Relaxed structures from a DFT study of these cases:
- interstitial P in Ta (Im-3m)
- a neutral Ta vacancy in Ta (Im-3m)
- P trapped at a vacancy in Ta (Im-3m)
- P migration by the interstitial mechanism in Ta (Im-3m)

They can include metastable forms, forms that only their symmetry keeps from distorting, and reference structures, such as a clean host or a free molecule. Many lattices were held, and may come from another functional. Learned potentials proposed many of the starting structures, and made any amorphous part.

A supercell (1 P and 108 Ta atoms), relaxed in r2SCAN:
109
Lattice="9.9226 -9.9226 0 9.9226 0 -9.9226 9.9226 0 9.9226" pbc="T T T"
Ta 13.225 -3.301 -9.91
Ta 17.582 -8.269 -8.267
Ta 14.839 -4.941 -8.268
Ta 11.602 -1.649 -8.268
Ta 9.923 -3.284 -6.614
Ta 13.225 -3.301 -6.625
Ta 9.923 -0.056 -6.558
Ta 16.427 -6.541 -6.54
Ta 13.342 -0.074 -6.54
Ta 18.166 -8.269 -4.965
Ta 21.525 -8.269 -4.965
Ta 11.562 -4.958 -4.957
Ta 14.839 -8.269 -4.94
Ta 14.864 -4.949 -4.947
Ta 18.181 -4.942 -4.94
Ta 8.258 -1.674 -4.94
Ta 11.588 -1.674 -4.94
Ta 14.905 -1.667 -4.947
Ta 13.225 -9.911 -3.3
Ta 16.543 -9.911 -3.313
Ta 23.148 -9.912 -3.313
Ta 9.923 -6.616 -3.283
Ta 13.225 -6.627 -3.3
Ta 16.543 -6.627 -3.313
Ta 19.846 -6.616 -3.33
Ta 23.148 -6.626 -3.313
Ta 6.621 -3.308 -3.306
Ta 9.923 -3.308 -3.306
Ta 13.225 -3.308 -3.306
Ta 16.544 -3.308 -3.306
Ta 9.923 0 -3.33
Ta 14.93 -8.269 -1.673
Ta 18.212 -8.269 -1.67
Ta 21.479 -8.269 -1.67
Ta 24.762 -8.269 -1.673
Ta 18.207 -4.958 -1.656
Ta 21.485 -4.958 -1.656
Ta 8.258 -4.941 -1.673
Ta 11.588 -4.941 -1.673
Ta 14.905 -4.949 -1.665
Ta 4.982 -1.667 -1.665
Ta 8.284 -1.657 -1.656
Ta 11.562 -1.657 -1.656
Ta 14.864 -1.667 -1.665
Ta 18.18 -1.674 -1.673
Ta 11.602 -8.269 -1.648
Ta 9.923 -6.559 -0.054
Ta 13.341 -6.542 -0.072
Ta 3.419 -0.074 -0.072
Ta 16.427 -0.074 -0.073
Ta 16.583 -6.597 -0.017
Ta 19.846 -6.606 -0.008
Ta 23.108 -6.597 -0.017
Ta 6.621 -3.314 0.012
Ta 9.923 -3.331 0.002
Ta 13.225 -3.314 0.012
Ta 16.543 -3.301 0.012
Ta 19.846 -3.284 0.002
Ta 6.661 -0.018 -0.017
Ta 9.923 -0.009 -0.008
Ta 13.185 -0.018 -0.017
P 9.922 -8.269 1.654
Ta 12.186 -8.269 1.656
Ta 15.019 -8.269 1.655
Ta 18.206 -8.269 1.655
Ta 21.486 -8.269 1.655
Ta 24.672 -8.269 1.655
Ta 8.244 -4.966 1.655
Ta 11.602 -4.966 1.655
Ta 14.929 -4.941 1.655
Ta 18.212 -4.944 1.655
Ta 21.479 -4.944 1.655
Ta 5.007 -1.674 1.655
Ta 8.29 -1.671 1.655
Ta 11.556 -1.671 1.655
Ta 14.839 -1.674 1.655
Ta 18.166 -1.649 1.655
Ta 16.583 -6.597 3.327
Ta 19.846 -6.606 3.318
Ta 23.108 -6.597 3.327
Ta 6.621 -3.314 3.297
Ta 9.923 -3.331 3.308
Ta 13.225 -3.314 3.297
Ta 16.543 -3.301 3.297
Ta 6.661 -0.018 3.327
Ta 9.923 -0.009 3.318
Ta 13.185 -0.018 3.327
Ta 9.923 -6.56 3.364
Ta 13.342 -6.542 3.382
Ta 16.427 -0.074 3.382
Ta 14.93 -8.269 4.983
Ta 18.212 -8.269 4.979
Ta 21.479 -8.269 4.98
Ta 18.207 -4.958 4.966
Ta 11.588 -4.941 4.982
Ta 14.905 -4.949 4.975
Ta 8.284 -1.657 4.966
Ta 11.562 -1.657 4.966
Ta 14.864 -1.667 4.975
Ta 16.543 -9.912 6.623
Ta 16.543 -6.626 6.623
Ta 9.923 -3.308 6.616
Ta 13.225 -3.308 6.616
Ta 9.923 0 6.64
Ta 11.588 -1.674 8.25
Ta 18.166 -8.269 8.275
Ta 14.864 -4.949 8.257
Ta 16.427 -6.542 9.85
Ta 9.923 -0.056 9.868

A supercell (1 P and 107 Ta atoms), relaxed in r2SCAN:
108
Lattice="9.9226 -9.9226 0 9.9226 0 -9.9226 9.9226 0 9.9226" pbc="T T T"
Ta 18.217 -8.284 -8.286
Ta 14.884 -4.961 -8.274
Ta 11.557 -1.639 -8.282
Ta 16.54 -6.614 -6.615
Ta 9.923 -3.297 -6.624
Ta 13.229 -3.308 -6.614
Ta 6.63 0 -6.623
Ta 9.922 -0.001 -6.595
Ta 13.214 0.001 -6.625
Ta 14.884 -8.273 -4.961
Ta 18.193 -8.269 -4.969
Ta 21.498 -8.269 -4.969
Ta 11.57 -4.961 -4.96
Ta 14.884 -4.961 -4.961
Ta 18.198 -4.961 -4.962
Ta 8.27 -1.652 -4.967
Ta 11.576 -1.652 -4.968
Ta 14.884 -1.648 -4.962
Ta 16.534 -9.921 -3.305
Ta 19.846 -9.92 -3.287
Ta 23.157 -9.921 -3.306
Ta 9.923 -6.626 -3.295
Ta 13.227 -6.615 -3.306
Ta 16.538 -6.617 -3.304
Ta 19.846 -6.617 -3.304
Ta 23.152 -6.617 -3.305
Ta 6.616 -3.304 -3.304
Ta 9.923 -3.302 -3.303
Ta 13.229 -3.304 -3.304
Ta 16.538 -3.308 -3.309
Ta 14.866 -8.269 -1.652
Ta 18.188 -8.268 -1.652
Ta 21.504 -8.268 -1.652
Ta 24.825 -8.269 -1.652
Ta 8.27 -4.966 -1.653
Ta 11.576 -4.967 -1.653
Ta 18.193 -4.953 -1.652
Ta 21.497 -4.952 -1.652
Ta 4.944 -1.652 -1.652
Ta 14.902 -1.651 -1.652
Ta 8.265 -1.65 -1.653
Ta 11.582 -1.65 -1.652
Ta 11.549 -8.288 -1.633
Ta 14.883 -4.962 -1.649
Ta 18.21 -1.64 -1.643
Ta 16.535 -9.92 0
Ta 19.846 -9.922 0
Ta 23.157 -9.921 0
Ta 6.633 -6.623 0
Ta 9.922 -6.586 0
Ta 13.212 -6.625 0
Ta 16.534 -6.616 0
Ta 19.846 -6.633 0
Ta 23.157 -6.615 0
Ta 6.612 -3.304 0
Ta 9.923 -3.284 0
Ta 13.234 -3.305 0
Ta 16.551 -3.299 0
Ta 19.844 -3.319 0.001
Ta 23.138 -3.298 0
Ta 3.318 -0.001 0
Ta 16.532 -0.001 0.001
P 19.833 -0.031 0.005
Ta 11.549 -8.287 1.633
Ta 14.883 -4.962 1.649
Ta 18.208 -1.642 1.644
Ta 14.866 -8.269 1.652
Ta 18.188 -8.268 1.652
Ta 21.504 -8.268 1.651
Ta 24.825 -8.269 1.652
Ta 8.269 -4.966 1.653
Ta 11.576 -4.967 1.653
Ta 18.193 -4.953 1.653
Ta 21.498 -4.952 1.653
Ta 4.945 -1.652 1.653
Ta 14.902 -1.652 1.653
Ta 8.265 -1.65 1.652
Ta 11.582 -1.65 1.652
Ta 16.534 -9.921 3.306
Ta 19.846 -9.92 3.287
Ta 23.157 -9.921 3.306
Ta 9.922 -6.626 3.295
Ta 13.227 -6.615 3.307
Ta 16.538 -6.618 3.305
Ta 19.846 -6.618 3.305
Ta 23.152 -6.617 3.305
Ta 6.617 -3.304 3.304
Ta 9.923 -3.302 3.303
Ta 13.229 -3.304 3.305
Ta 16.538 -3.309 3.31
Ta 14.884 -8.273 4.961
Ta 18.193 -8.269 4.969
Ta 21.498 -8.269 4.969
Ta 11.57 -4.961 4.961
Ta 14.884 -4.961 4.962
Ta 18.198 -4.961 4.962
Ta 8.27 -1.652 4.968
Ta 11.576 -1.652 4.968
Ta 14.884 -1.648 4.962
Ta 16.54 -6.614 6.615
Ta 9.923 -3.296 6.625
Ta 13.229 -3.308 6.615
Ta 6.631 0.001 6.624
Ta 9.922 -0.001 6.593
Ta 13.214 0 6.625
Ta 18.218 -8.285 8.287
Ta 14.884 -4.961 8.274
Ta 11.556 -1.637 8.283
